Simulation summary

Q: What does r²SCAN+rVV10//rev-vdW-DF2 give for RhCp adsorbed on Rh(211) (remark: the same calculation in rev-vdW-DF2 missed its lab check; the slab's lower magnetic state isn't used)?
A: The formation energy w.r.t. Rh(s) + CH$_{4}$(g) + H$_{2}$(g) is 4.19 eV.

Q: What does transition-state theory on r²SCAN+rVV10 (no better than guessing on published processes) give for the initial uptake of tetrakis(ethylmethylamido)hafnium after the inhibitor butanal (100 Pa; a full layer wherever it stays) on bare Ru(0001) vs. a-SiO$_{2}$ (4.1 OH/nm²) (precursor partial pressure 10 Pa) (remark: this method missed its lab check on sticking probabilities; first steps on ideal surfaces, not a film's selectivity; one patch of a glass that a learned potential made; the slab has a lower form; this approach missed its lab check on selectivity; uptake on Ru(0001) may be too high; uptake on SiO2 may be too high)?
A: The log10 uptake rate on Ru(0001) minus log10 uptake rate on SiO$_{2}$ at 150 °C is -14.5, the log10 uptake rate on Ru(0001) minus log10 uptake rate on SiO$_{2}$ at 250 °C is -13.8 and the log10 uptake rate on Ru(0001) minus log10 uptake rate on SiO$_{2}$ at 350 °C is -13.3.

Task: estimate the PBEsol + Boltzmann transport with a constant mean free path result for YCoIn5 in P4/mmm (r2SCAN structure) (remark: the same calculation in r2SCAN missed its lab check).
Answer: apparent Hall density at T = 295 K based on the magnitude of the average R$_{H}$ 5.65 ×10²² cm⁻³ and Hall mobility μ$_{H}$ at 295 K per nanometer of mean free path 0.597 cm² V⁻¹ s⁻¹

Task: estimate the ωB97M(2)//PBE0-D3(BJ) result for the gas-phase reaction Mo2Cl8 → 2 MoCl4 (remark: not checked against measurements; a ground state's spin is unsure).
Answer: ΔH$_{d}$ at 298 K (dissociation) 58.4 kJ/mol

Q: What does scalar-relativistic r²SCAN give for the isolated neutral V–W diatomic system (lowest-energy electronic solution found, interaction potential in units of the bare nucleus–nucleus Coulomb energy) (remark: not checked against measurements; r2SCAN's free V atom has a configuration that isn't the lowest in CCSD(T); lacks spin-orbit coupling, which matters here)?
A: The φ(r = 1 Å) is 0.00494, the φ(r = 1.1 Å) is 0.00314, the φ(r = 1.2 Å) is 0.00192, the φ(r = 1.3 Å) is 0.00110, the φ(r = 1.4 Å) is 0.000555 and the φ(r = 1.5 Å) is 0.000219.

Task: estimate the HSE06 on r²SCAN geometries result for an O atom (neighbours Ga at 1.84 Å (which has 4 O), Ga at 1.89 Å (4 O), In at 2.25 Å (4 O), Zn at 2.44 Å (4 O); 2.61 Å from the defect) at an O vacancy holding two H (charge 0; as two H on metals; the missing O was bonded to 2 In and 1 Zn; nearest metals In at 2.1 Å, In at 2.5 Å, Zn at 2.5 Å, Zn at 2.6 Å and Zn at 3.7 Å) in reduced-density amorphous InGaZnO$_{4}$ (ρ = 4.75 g cm⁻³) (remark: such values missed their lab check; a learned potential made the glass).
Answer: NQCC C_Q for ¹⁷O 4.33 MHz and electric-field-gradient (EFG) asymmetry η 0.84

Task: estimate the HSE06 on r²SCAN geometries result for a Zn atom (bonded to 3 O; to 4 O without the defect; 1.87 Å from the defect) at an O vacancy (charge 0; the missing O was bonded to 1 Ga and 3 Zn; nearest metals Ga at 1.6 Å, Zn at 1.6 Å, Zn at 1.9 Å, Zn at 2.5 Å and Zn at 3.3 Å) in amorphous In-Ga-Zn oxide (In:Ga:Zn = 1:3:6) (remark: such values missed their lab check; a learned potential made the glass).
Answer: zinc-67 quadrupolar coupling C_Q 20.2 MHz

Task: estimate the r²SCAN-D4//ωB97X-D3(BJ) result for the gas-phase ion-pair formation e⁻ + H2NCH2CH2NH2 → CH2NH2⁺ + CH2NH2⁻ + e⁻ (parent molecule: ethylenediamine) (remark: not checked against measurements).
Answer: 0 K thermochemical threshold energy 10.01 eV

Task: estimate the r²SCAN+SOC result for Hf$_{2}$PbC in P6$_{3}$/mmc (remark: not checked against measurements).
Answer: resistivity–mean free path product for transport along a, constant-λ approximation 10.3 ×10⁻¹⁶ Ω m², product of bulk resistivity and electron mean free path for current along c, with constant mean free path 59.2 ×10⁻¹⁶ Ω m² and direction-averaged ρ₀λ product (constant mean free path approximation) 14.2 ×10⁻¹⁶ Ω m²

Task: estimate the DFT-HSE06 result for an interstitial Ta atom in argutite (GeO$_{2}$) (remark: a lower state may be missing; spin-orbit coupling matters here, and is left out; less sure for a partly filled d or f shell; the host's gap may be too narrow; this method missed its lab check).
Answer: transition level ε(3+/+) measured from the VBM 3.39 eV and transition level ε(3+/+) measured down from the CBM 0.41 eV

Task: estimate the B2GP-PLYP-D3(BJ)//ωB97X-D3(BJ) result for the gas-phase dissociation S(OMe)2 → S(OMe) + OCH3 (remark: not checked against measurements).
Answer: bond dissociation energy at 0 K 2.66 eV

Task: estimate the DFT-r2SCAN result for the perfect dislocation of pure screw character in GaAs in F$\bar{4}$3m (Burgers vector 1/2⟨110⟩, line along ⟨110⟩, core structure: shuffle set, in the middle of a six-membered ring, dipole array with cores 20 Å apart) (remark: this method missed its lab check).
Answer: ΔE$_{core}$ per unit dislocation length, referenced to the core configuration most stable in r2SCAN 0.039 eV/Å

Task: estimate the DFT-HSE06 result for an H interstitial near the interface of fully strained Al$_{0.25}$Ga$_{0.75}$N on GaN(0001) (in the GaN layer, 2.7 Å from its Ga-polar (0001) boundary with Al$_{0.25}$Ga$_{0.75}$N (interface 1), +1 state bonded to 1 N, -1 state to 3 Ga) (remark: one site in one model; a metastable level; this method missed its lab check).
Answer: Franck–Condon (vertical) charge transition level, 0 → -1, above the GaN valence band edge 3.08 eV, E$_{rel}$ (q: 0 → -1, after the vertical transition) 1.06 eV, Franck–Condon (vertical) charge transition level, -1 → 0, above the GaN valence band edge 1.13 eV, E$_{rel}$ (q: -1 → 0, after the vertical transition) 0.89 eV and ΔQ (0/-1) 2.2 amu^½ Å

Q: What does r²SCAN+rVV10 give for EtOH adsorbed on bare Pt(111) (coverage 0.94 per nm², intact)?
A: The adsorbate net charge from Bader analysis is 0.11 e and the ΔΦ$_{ads}$ is -0.91 eV.

Q: What does DFT-r2SCAN give for an interstitial Ni atom in hexagonal GaN?
A: The nearest-neighbor Ni-N distance (charge state +2) is 2.04 Å, the nearest-neighbor Ni-N distance (charge state +1) is 1.91 Å and the nearest-neighbor Ni-N distance (charge state 0) is 1.92 Å.

Q: What does r²SCAN+rVV10 give for the reaction Ga(CH3)3(g) → Ga(CH3)2* + CH3* (dissociative adsorption; the two halves go to the two atoms of one dimer) at whichever two nearby dimer atoms give the lowest path (bare Ge and bare Ge) on clean Ge(001)-(2×1) surface (2.56 nm² supercell)?
A: The change in zero-point energy from the separated reactants to the product is 0.07 eV.

Q: What does DFT-r2SCAN give for an O atom (neighbours In at 2.15 Å (which has 5 O), In at 2.18 Å (5 O), Zn at 2.21 Å (5 O), In at 2.32 Å (5 O), In at 2.58 Å (6 O); 2.78 Å from the defect) at an O vacancy (charge +1; the missing O was bonded to 2 In and 2 Zn; nearest metals Zn at 1.7 Å, In at 2.1 Å, In at 2.2 Å, Zn at 2.9 Å and Zn at 3.4 Å) in In-Ga-Zn oxide (amorphous, 5:1:3 metal atomic ratio) (remark: a learned potential made the glass; the structure isn't a minimum in HSE06; it may ionize in a larger cell; this form is never the stable one in HSE06)?
A: The integrated s spin density within the atom's PAW sphere is 0.005 electrons and the p component of the local spin magnetization in the PAW sphere is 0.050 electrons.

Q: What does DFT-PBEsol give for the band of the symmetric C-H stretch of CH3 bonded to N (2 modes per cell) at the reacting site after the step O-Hf(C5H5)(NMe2)2* → O-HfH(C5H5)(NMe2)* + MeN=CH2 (earlier: HfCp(NMe2)3 binds at O-H and loses NMe2 as HNMe2) on α-cristobalite SiO$_{2}$(101) surface with 4.9 single silanol groups per nm² (1.6 nm² surface cell) (remark: not checked against measurements; the product may have lower forms; rough, from few k-points)?
A: The in-plane IR intensity per cell (x + y) is 90 km/mol.

Q: What does rev-vdW-DF2//r²SCAN+rVV10 give for the reaction O(surface) + 2 HF(g) → 2 F(surface) + H2O(g) on initially bare rutile TiO2(110), after replacing 5.2 O per nm² by 2 F each (1.15 nm² cell) (remark: not checked against measurements; sensitive to the slab's thickness)?
A: The average reaction energy from zero to this coverage is -1.33 eV and the average reaction energy from 3.5 per nm² to this coverage is -0.96 eV.

Q: What does detailed balance with unit sticking on rev-vdW-DF2 give for AlF$_{3}$ on Al/Co-terminated CoAl(110) (remark: this method missed its lab check on binding energies)?
A: The log₁₀ of the desorption rate coefficient in s⁻¹ at 200 °C is -2.3, the log₁₀ of the desorption rate coefficient in s⁻¹ at 300 °C is 1.0 and the log₁₀ of the desorption rate coefficient in s⁻¹ at 400 °C is 3.3.

Q: What does DFT-r2SCAN give for an O atom (bonded to 4 Zn; 3.11 Å from the defect) at an O vacancy holding one H (charge -1; as H on metal; the missing O was bonded to 1 In and 3 Zn; nearest metals Zn at 1.8 Å, Zn at 2.2 Å, In at 2.3 Å, Zn at 2.5 Å and Zn at 3.1 Å) in amorphous In-Zn oxide (In:Zn = 1:5) (remark: not checked against measurements; a learned potential made the glass; it may ionize in a larger cell; metals trap two of the electrons, and in HSE06 such forms are almost never as stable as charge +1; without the cell's charged background, about 0.2 eV higher per unit of positive charge; with the core hole its sign may differ)?
A: The initial-state O 1s core-level binding energy shift relative to the O average in the defect-free film is 0.50 eV and the O 1s binding energy shift without final-state effects, relative to the same atom in the absence of the defect is 0.13 eV.

Task: estimate the RPBE at r²SCAN's lattice result for an interstitial H atom in B3 AlAs (charge -1, C2v symmetry, local vibrational mode: the 3rd highest of 4, a bend or wag of H across its bonds to Al and Al) (remark: the cell may be too small).
Answer: harmonic frequency calculated in the 64-atom host supercell with one k-point 779 cm-1

Q: What does PBEsol on rescaled r²SCAN geometries give for a suspended 0.61 nm diameter [100]-oriented nanowire of Cu in Fm$\bar{3}$m (9 atoms/cell) (remark: not checked against measurements)?
A: The E − E$_{bulk}$ per atom at 0 K is 0.977 eV per atom and the (E − E$_{bulk}$)/A at 0 K (A the nominal surface area) is 2.09 J m⁻².

Task: estimate the r²SCAN-D4/SMD//B3LYP-D4 with no outer waters result for the aqueous conversion of [Ge(HPO4)(OH)3]⁻ (tetrahedral, singlet, ligand bound by 1 phosphoryl O, protonated at phosphoryl O) to [Ge(H2PO4)(OH)4(H2O)]⁻ (octahedral, singlet, ligand bound by 1 phosphoryl O, protonated at phosphoryl O ×2) (balanced by liquid water; ligand, in any protonation state: phosphate) (remark: not checked against measurements).
Answer: standard-state Gibbs free energy change (25 °C) 20.1 kJ/mol

Q: What does rev-vdW-DF2//r²SCAN+rVV10 give for the reaction WF6 → WF5* + F* (dissociative adsorption) on Ru(0001), with a quarter layer of O in hcp hollows (2×2) (1.01 nm² cell) (remark: not checked against measurements)?
A: The reactant adsorption energy (negative if bound) is -0.49 eV, the reaction energy from separated reactants to product is -0.62 eV and the reaction energy relative to the separated reactants, product at the best site found is -0.95 eV.

Q: What does ωB97M-V/SMD//B3LYP-D4 give for the first transition state in the aqueous cleavage of the Si-Cl bond of SiCl3-Cl by HF (3 further explicit waters, etchant at 1 mol/L, associative path; at this point: Si-F forms and 2 H transfers)?
A: The Wiberg bond index of the Si–Cl bond to the leaving group is 0.88, the charge of the central Si in Knizia's intrinsic atomic orbital scheme is 1.20 e, the leaving Cl atom charge (IAO) is -0.31 e and the Wiberg index of the developing Si···F bond is 0.14.

Task: estimate the DFT-r2SCAN result for S substituting for Si at the Σ3 (112)[1$\bar{1}$0] symmetric tilt boundary in fluorite CoSi$_{2}$ (Si substitutional site, 1.4 Å off the boundary plane, 1 solute/1.04 nm²) (remark: not checked against measurements).
Answer: E$_{seg}$ relative to a substitutional site in bulk CoSi$_{2}$ (negative if bound) -0.02 eV

Q: What does transition-state theory with Eckart tunneling on ωB97M-V//ωB97X-D3(BJ) give for the gas-phase reaction Al(CH3CH(CH3)O)(CH3)2 + Si(OCH3)(OSiH3)3 → Al(OSi(OSiH3)3)(CH3)2 + CH3CH(CH3)OCH3 (second reactant: a molecular model of a methoxy group; surface modeled: silica) (remark: not checked against measurements)?
A: The log10 of the per-collision reaction probability at 100 °C in the high-pressure limit is -25.7, the log10 of the per-collision reaction probability at 200 °C in the high-pressure limit is -22.1, the log10 of the per-collision reaction probability at 300 °C in the high-pressure limit is -19.7 and the log10 of the per-collision reaction probability at 400 °C in the high-pressure limit is -17.9.

Q: What does rev-vdW-DF2 give for HCHO* → CH$_{2}$* + O* on Ir(111) (remark: this method missed its lab check)?
A: The transition-state energy relative to the adsorbed reactant is 0.98 eV and the TS energy vs. gas-phase reactant is -0.09 eV.

Q: What does HSE06-D3(BJ)//r²SCAN+rVV10 give for a neutral As atom on Si's site in H-terminated 4H-SiC(000$\bar{1}$) (cell area 0.98 nm²) (remark: a state is metallic, and so sensitive to the k-mesh; its electronic state is in doubt; its k-points omit Γ, so the gap may be too wide)?
A: The calculated gap of the thin slab with its surface states (with As in the fourth atomic layer) is 0.00 eV and the calculated gap of the thin slab with its surface states (with As in the sixth atomic layer) is 0.00 eV.

Task: estimate the DFT-r2SCAN result for polar o-Hf$_{0.5}$Zr$_{0.5}$O$_{2}$ with 6.25% of the cations replaced by Ge (zero pressure, one Hf$_{15}$Zr$_{15}$Ge$_{2}$O$_{64}$ SQS) (remark: not checked against measurements).
Answer: lattice parameter a 5.302 Å, b-axis lattice constant 5.028 Å and lattice parameter c 5.065 Å

Task: estimate the r²SCAN+rVV10 result for GaEt3 adsorbed on bare C54-TiSi2(001) (coverage 0.64 per nm², intact) (remark: the thin slab distorts; the surface is metastable, as it has a lower form; at best metastable, as a reacted form is lower in r2SCAN+rVV10).
Answer: adsorbate net charge from Bader analysis -0.46 e and ΔΦ$_{ads}$ -0.22 eV